Computed values

O interstitial in amorphous In-Zn-O (In:Zn = 5:1), at a site where it rests at charge 0 as a peroxide ion, with O bonded to Zn at 2.05 Å, In at 2.30 Å, In at 2.37 Å, and O bonded to In at 2.12 Å, In at 2.23 Å, In at 2.39 Å, Fermi level at the conduction band minimum, against ½O2; HISS (remark: a learned potential made the glass; not checked against measurements, and a related check on crystals missed; one site in one model); defect formation energy, q = 0: 0.96 eV; defect formation energy, q = -2: -1.18 eV
chlorine-terminated Si<sub>0.5</sub>Ge<sub>0.5</sub> (100) in the 2×1 reconstruction with singly capped dimer atoms, one impact of a neutral 25 eV Ar atom, incident along the normal, on a line that passes 0.53 Å from Cl 2.0 Å above the top and 1.22 Å from Ge at the top, slab at 0 K, depths below the host's highest atom, negative above it; r²SCAN molecular dynamics (remark: one trajectory, not a mean); projectile depth in the 43.2 fs snapshot: -2.91 Å; projectile depth in the 55.9 fs snapshot: -2.92 Å; projectile depth in the 87.9 fs snapshot: -3.43 Å; projectile depth in the 118.9 fs snapshot: -4.25 Å; projectile depth in the 133.9 fs snapshot: -4.66 Å; projectile depth in the 163.9 fs snapshot: -5.50 Å
tetragonal (P42/nmc) phase of ZrO<sub>2</sub> doped with Ca on 9.38% of cation sites, with 4.69% of the O sites vacant for charge compensation, stress-free, one quasi-random Zr29Ca3O61 cell; hybrid DFT (HSE06) (remark: the same calculation in r2SCAN+rVV10 missed its lab check; the tetragonal cell is distorted, and is tetragonal only on average); average low-frequency dielectric constant at constant strain: 34.9; lowest principal static dielectric constant at constant strain: 26.9; intermediate principal clamped static permittivity ε^S: 35.2; largest principal low-frequency dielectric constant, clamped (fixed strain): 42.5
Ta<sub>2</sub>N [P-3m1, #164], random substitution of nitrogen by carbon, 6.1 per 100 lattice sites, or 18% of the N sites; DFT (PBEsol); typical C–C nearest-neighbor distance: 3.09 Å; typical d<sub>NN</sub>(C→N): 3.08 Å; typical d<sub>NN</sub>(C→Ta): 2.16 Å; typical N–N nearest-neighbor distance: 3.08 Å; typical d<sub>NN</sub>(N→Ta): 2.16 Å; typical Ta–Ta nearest-neighbor distance: 2.96 Å
*CH<sub>2</sub>C(O)CHC(CH)O → *CH<sub>2</sub>C(O)CHC(C)O + *H over Co(0001); harmonic transition-state theory on r²SCAN+rVV10//rev-vdW-DF2 (remark: the same calculation in rev-vdW-DF2 missed its lab check on barriers; its magnetic state may differ from rev-vdW-DF2's); lg(k<sub>fwd</sub>/s⁻¹) at 200 °C: 5.8; lg(k<sub>fwd</sub>/s⁻¹) at 300 °C: 7.1; lg(k<sub>fwd</sub>/s⁻¹) at 400 °C: 8.0; log10 of the reverse rate constant in s⁻¹ at 300 °C, per site at unit coverages: 8.7
beta-Si<sub>3</sub>N<sub>4</sub> [P6<sub>3</sub>/m, #176], As-on-N substitution (As<sub>N</sub>), on the N site with 3 Si neighbours at a mean 1.74 Å, net spin 0 μB at charge -2 and 1 μB at charge -3; HSE06 + one-dimensional multiphonon theory (remark: it has rearranged away from the named sites; one charge is never the lowest (negative U); the repulsion is overstated; such values missed their lab check badly, and real capture can be far faster); σ<sub>n</sub> (direct multiphonon, 300 K, q = -2): 1e-21 cm²; σ<sub>n</sub> (direct multiphonon, 150 K, q = -2): 4.5e-24 cm²; σ<sub>n</sub> (direct multiphonon, 450 K, q = -2): 1.1e-20 cm²; nonradiative electron capture coefficient at 300 K, direct multiphonon emission, for a center initially in charge state -2: 1.4e-14 cm³/s; E<sub>σ</sub> for electron capture near 300 K, initial charge state q = -2: 0.17 eV
amorphous mixed oxide of indium, gallium and zinc in the atomic proportions 3:1:2, O atom (bonded to 3 In and 1 Ga at 2.16 to 2.24 Å), defect-free, quenched sample 4; LAK on r²SCAN geometries (remark: such values missed their lab check; a learned potential made the glass); C_Q (e²qQ/h) of ¹⁷O: 3.76 MHz
bare Mo(110), full inhibitor layer of butanethiol (bound by BuSH → C4H9S* + ½ H2), 1.54 nm² cell, 5.9 molecules per nm²; r²SCAN+rVV10; average sulfur–molybdenum distance for the bonds that attach the adsorbate to the surface: 2.52 Å; mean Bader (QTAIM) charge of a molecule's largest adsorbed fragment: -0.62 e; change in the cell's dipole moment from the uninhibited surface (positive if its positive end points outward): 1.79 e Å
amorphous In-Ga mixed oxide with a molar In-to-Ga ratio of 1:5, O atom (bonded to 1 In and 2 Ga at 1.86 to 2.05 Å), defect-free, quenched sample 1; LAK on r²SCAN geometries (remark: such values missed their lab check; a learned potential made the glass); C_Q (e²qQ/h) of ¹⁷O: 5.21 MHz
the reaction Ru(CH2CHCH2)* → Ru(CH2CHCH)* + H* on Ru(0001); harmonic transition-state theory on r²SCAN+rVV10//rev-vdW-DF2 (remark: the same calculation in rev-vdW-DF2 missed its lab check on barriers); lg(k<sub>fwd</sub>/s⁻¹) at 200 °C: 10.7; lg(k<sub>fwd</sub>/s⁻¹) at 300 °C: 10.9; lg(k<sub>fwd</sub>/s⁻¹) at 400 °C: 11.0; log10 of the reverse rate constant in s⁻¹ at 300 °C, per site at unit coverages: 7.2
bare W(110) surface, reaction Mo(CO)6 → Mo(CO)5* + CO* at a full inhibitor layer of ethanethiol (bound by EtSH → C2H5S* + ½ H2; 6.1 per nm²), less one molecule per cell,, 1.48 nm² cell; optB88-vdW//r²SCAN+rVV10 (remark: not checked against measurements; other bonds change too; the inhibitors move aside, over an unknown barrier); reaction energy with the products still adsorbed, referenced to the separated reactants: -1.50 eV
the reaction Ta(N(CH3)2)4(NH2)* → Ta(N(CH3)2)4(NH)* + H* on N-terminated ε-TaN(10-11); rev-vdW-DF2 (remark: this method missed its lab check); activation energy from the adsorbed reactant: 0.64 eV